crystal; system; functional; remark; initial mean ICOHP of intact O–Hf backbonds, surface O later bonded to 1 added H [eV]; mean ICOHP of the intact O–Hf back bonds after modification, for surface O bonded to 1 added H [eV]
fluorinated monoclinic HfO2(001) with a bridging F density of 7.6 nm⁻², after HF adsorption at 3.8 nm⁻²; 1.05 nm^2 surface supercell; r²SCAN+rVV10; "from a provisional projection; the starting surface has a lower form"; -7.29; -4.94